First-principles data

Task: estimate the PBEsol result for the band of the O-H stretch of hydrogen-bonded OH bonded to Si (one mode per cell) at the reacting site after the step O-H* + MoOCl4 → O-MoOCl3* + HCl on (101) surface of α-cristobalite SiO2 with 4.9 Q³ silanols/nm² (simulation cell of 1.6 nm²) (remark: such values missed their lab check in r2SCAN+rVV10; the product may have lower forms).
Answer: harmonic vibrational frequency 3431 cm-1

Task: estimate the PBEsol at r²SCAN's lattice result for a C antisite on the Si site neighboring a vanadium dopant on a Si site in 4H-SiC (P63mc) (4H polytype, charge +1, Cs symmetry, local vibrational mode: the highest of 6 found about its light atoms, mostly of atoms other than the defect's C, in a phonon gap) (remark: its lab check passed, but had no case like this; the defect has a further local mode, which wasn't calculated).
Answer: harmonic frequency 697 cm-1

Q: What does rev-vdW-DF2 give for the band of the umbrella of CH3 bonded to Si (3 modes per cell) at the reacting site after the step N-H* + SiMe3(NMe2) → N-SiMe3* + HNMe2 on aminated monoclinic HfO2(001) with 3.8 bridging NH2 and 3.8 bridging OH per nm² (simulation cell of 1.1 nm²) (remark: such values missed their lab check in r2SCAN+rVV10; the product may have lower forms)?
A: The harmonic freq. (intensity-weighted avg.) is 1233 cm-1.

Q: What does PBEsol give for the band of the antisymmetric Si-C stretch of CH3 bonded to Si (mixed with the rock of CH3 bonded to Si; 2 modes per cell) at the reacting site after the step O-H* + SiMe3(NMe2) → O-SiMe3* + HNMe2 on Si(111) with each topmost Si atom capped by a single OH group (simulation cell of 1.2 nm²) (remark: an idealized termination; the product may have lower forms)?
A: The harmonic freq. (intensity-weighted avg.) is 670 cm-1.